formula, space group, system, method, remark, result
hexagonal GeO₂, -, "(Al_Ge–N_O) defect complex, charge +1, spin 1/2, about C1 symmetry, nucleus: Ge with 3 O at 1.72 to 1.77 Å and 1 N at 1.92 Å, 1.92 Å from the atom with the most spin", PBEsol on HSE06 geometries, the isotropic part lacks core polarization, isotropic component of the germanium-73 hyperfine tensor 7.92 MHz; ⁷³Ge dipolar hyperfine constant T (A∥ = a_iso + 2T) 0.55 MHz
Ni(100) (FM state) with Br on one Ni site 5.2 Å deep, -, -, rev-vdW-DF2, -, height of the bromine atom over the uppermost atoms of the pristine surface -5.13 Å; Br displacement from the ideal lattice site 0.07 Å; d_min(Br–Ni) 2.52 Å; QTAIM charge of Br -0.27 e; change in the total magnetic moment of the slab -1.4 Bohr magnetons; maximum relaxation distance of any host atom 0.15 Å
h-BN, P63/mmc, "Be on B's site next to Si on B's site, at the measured lattice, charge +1, spin 1/2, about C1 symmetry, nucleus: B with 3 N at 1.43 to 1.45 Å, 1.45 Å from the atom with the most spin", HSE06 hybrid DFT, in a test radical the isotropic part was over 25% off the all-electron value, a_iso(¹¹B) -19.6 MHz; axial part b of the boron-11 hyperfine tensor (where A∥ = a + 2b) 3.15 MHz
amorphous In-Zn oxide (In:Zn = 1:2), -, "O atom (bonded to 1 In and 2 Zn; to 2 In and 2 Zn without the defect; 3.21 Å from the defect) at interstitial H (charge -1; as H on metal; nearest metals Zn at 1.6 Å, Zn at 1.9 Å, In at 2.2 Å, Zn at 3.0 Å and In at 3.4 Å)", r2SCAN meta-GGA, "not checked against measurements; a learned potential made the glass; usually not the lowest form at this charge; without the cell's charged background, about 0.2 eV higher per unit of positive charge; with the core hole its sign may differ", initial-state O 1s binding energy relative to the average for oxygen in the defect-free film -0.23 eV; defect-induced initial-state shift in the O 1s binding energy of the same atom -0.14 eV
wurtzite AlN, P63mc, "Sc on Al's site next to interstitial N, charge +1, spin 1, about Cs symmetry, nucleus: Al with 4 N at 1.84 to 1.91 Å, 2.6 Å from the atom with the most spin, mean of 2 alike", HSE06 hybrid DFT, the isotropic part lacks core polarization, ²⁷Al principal hyperfine constant A_ii (smallest in magnitude) 22.0 MHz; intermediate-magnitude principal value of the ²⁷Al hyperfine tensor 22.4 MHz; largest-magnitude principal value of the ²⁷Al hyperfine tensor 35.9 MHz
oxygen vacancy with incorporated nitrogen near the interface between amorphous ZrO₂ and the amorphous SiO₂ beneath it, -, 0.3 Å into the a-ZrO₂ from interface 1, HISS, one site in one model; a metastable level in HSE06; the glass itself may hold the carrier; the defect moves or rebonds away from this site; includes a wider rearrangement of the stack; the same calculation in HSE06 missed its lab check, (+4/+3) charge transition level above the a-ZrO₂ VBM 0.39 eV
Si3Ge (P-4m2) with Al on 0.521% of the Si sites (1.9×10²⁰ cm⁻³), -, "ordered alloy, periodic array of neutral dopants, site beside 2 Si and 2 Ge, at the undoped r2SCAN lattice, site symmetry mm2", r2SCAN meta-GGA, "not checked against measurements; another form is close in energy, and other methods may prefer it", mean Al nearest-neighbour bond length 2.430 Å; distance from Al to its closest neighboring atom 2.423 Å; largest first-shell Al–neighbor separation 2.437 Å; displacement of the Al atom from its ideal lattice site 0.01 Å; mean radius R_1 of the replaced atom's first coordination shell in the dopant-free host 2.379 Å; ⟨Δa/a⟩ expected on full cell relaxation 0.031 %
amorphous In-Zn oxide (In:Zn = 1:3), -, "O atom (bonded to 2 In and 2 Zn; 2.98 Å from the defect) at interstitial H (charge +1; as a hydroxyl; nearest metals Zn at 2.3 Å, Zn at 2.4 Å, In at 2.6 Å, In at 2.8 Å and In at 2.9 Å)", HSE06 on r2SCAN geometries, such values missed their lab check; a learned potential made the glass, ¹⁷O quadrupolar coupling constant C_Q -2.34 MHz
bare (010) β-Ga₂O₃, -, "C atom (bonded to 3 H and N; 2.3 Å above the adsorbate-free surface's top heavy atom) of intact adsorbed HfCp(NMe2)3, areal coverage of 0.73 per square nanometer", HSE06 ΔSCF on r2SCAN+rVV10 geometries, "not checked against measurements; the surface is metastable, as it has a lower form; partly dissociated, with a bond stretched by over 18%; a bond of the surface opens", C 1s core-level shift relative to C bonded to 3 H and one N in gas-phase CpHf(NMe2)3 -0.24 eV
α-cristobalite SiO₂(101) surface with 4.9 single silanol groups per nm², -, "band of the rock of CH3 bonded to N (mixed with the antisymmetric deformation of CH3 bonded to N; the 2nd highest in wavenumber of 4 such; one mode per cell) at the reacting site after the step O-SiMe3* + SiH(NMe2)3 → O-SiH(NMe2)2* + SiMe3(NMe2) (earlier: SiMe3(NMe2) binds at O-H and loses NMe2 as HNMe2), simulation cell of 1.6 nm²", GGA-PBEsol, such values missed their lab check in r2SCAN+rVV10; the product may have lower forms, harmonic wavenumber 1237 cm^-1
clean Cu(100), -, "C atom (bonded to 3 H and N; one of 6 alike) of intact adsorbed HfCp(NMe2)3, areal coverage of 0.99 per square nanometer", RPBE ΔSCF on r2SCAN+rVV10 geometries, "its lab check passed, but had no case like this", "C 1s BE (vs. E_F, one-point calibration to experiment) 285.73 eV"
bare (0001) β-Si₃N₄, -, "surface N atom (bonded to 2 Si, and to W of the adsorbate; 0.3 Å below the adsorbate-free surface's top heavy atom; one of 2 alike) beside the adsorbed product of the step WF5* → WF4* + F* (earlier: WF6 dissociates at its bond to F), areal coverage of 0.67 per square nanometer", r2SCAN ΔSCF on r2SCAN+rVV10 geometries, "its lab check passed, but had no case like this; the surface is metastable, as it has a lower form; the product may have lower forms", "N 1s CLS in the initial-state approximation, relative to the substrate peak 1.07 eV"